We ran RPBE on Bi diffusion in the Cu bulk (remark: the same calculation in r2SCAN missed its lab check) and found that its Q (formation + migration) is 1.26 eV. When Th grain-boundary diffusion in fcc Ir along the Σ5 (310)[001] symmetric tilt boundary is calculated with r2SCAN (remark: this method missed its lab check), the activation energy Q for diffusion parallel to [001], incl. any defect formation is 4.02 eV, the activation energy Q for diffusion parallel to [13̄0], incl. any defect formation is 3.73 eV, the change in diffusion activation energy from bulk to boundary (direction of lowest activation energy) is 0.73 eV and the segregation-corrected activation energy difference, Q_gb + E_seg − Q_bulk (easiest direction) is -3.23 eV. We ran PBEsol on Ti diffusion along the Σ7 (321)[-111] symmetric tilt grain boundary in fcc Al (remark: the same calculation in r2SCAN missed its lab check; metastable, as the host can rebuild around the defect) and found that its activation energy Q for diffusion parallel to [1̄11], incl. any defect formation is 1.51 eV, its activation energy Q for diffusion parallel to [14̄5], incl. any defect formation is 1.51 eV, its change in diffusion activation energy from bulk to boundary (direction of lowest activation energy) is -0.75 eV and its segregation-corrected activation energy difference, Q_gb + E_seg − Q_bulk (easiest direction) is -0.75 eV. We ran r2SCAN on Ta diffusion along the Σ9 (114)[1-10] symmetric tilt grain boundary in bcc Mo (remark: this method missed its lab check) and found that its activation energy Q for diffusion parallel to [221̄], incl. any defect formation is 3.56 eV. We ran RPBE on Fe diffusion along the coincidence interface of Cu(111) with β-Si3N4(0001) (matched at 9:1 surface cells, rotated by 0°, Si3N4 strained by -0.3% and -0.3%) (remark: the same calculation in r2SCAN missed its lab check; an idealized interface) and found that its activation energy Q for diffusion parallel to [1̄01], incl. any defect formation is 1.91 eV and its activation energy Q for diffusion parallel to [12̄1], incl. any defect formation is 1.91 eV. We ran RPBE on Sb diffusion in bulk fcc Rh (remark: the same calculation in r2SCAN missed its lab check) and found that its Q (formation + migration) is 3.11 eV. We ran r2SCAN on Cl grain-boundary diffusion in fcc Au along the Σ5 (210)[001] symmetric tilt boundary (remark: this method missed its lab check) and found that its activation energy Q for diffusion parallel to [001], incl. any defect formation is 0.66 eV. When H diffusion along the coincidence interface of Rh(111) with Ta-terminated WC-type TaN(0001) (matched at 16:13 surface cells, rotated by 13.9°, TaN strained by 1.5% and 1.5%) is calculated with RPBE (remark: the same calculation in r2SCAN missed its lab check; an idealized interface), the activation energy Q for diffusion parallel to [1̄01], incl. any defect formation is 0.58 eV, the activation energy Q for diffusion parallel to [12̄1], incl. any defect formation is 0.58 eV, the change in diffusion activation energy from bulk to boundary (direction of lowest activation energy) is 0.21 eV and the segregation-corrected activation energy difference, Q_gb + E_seg − Q_bulk (easiest direction) is -0.20 eV. We ran r2SCAN on interfacial diffusion of Ag at the Cu(111)/Ru(0001) coincidence interface (13:12 coincidence cell, rotation angle 16.1°, Ru strained by -2.7% and -2.7%) (remark: this method missed its lab check; an idealized interface) and found that its activation energy Q for diffusion parallel to [1̄01], incl. any defect formation is 1.55 eV, its activation energy Q for diffusion parallel to [12̄1], incl. any defect formation is 1.55 eV, its change in diffusion activation energy from bulk to boundary (direction of lowest activation energy) is -0.25 eV and its segregation-corrected activation energy difference, Q_gb + E_seg − Q_bulk (easiest direction) is -0.28 eV.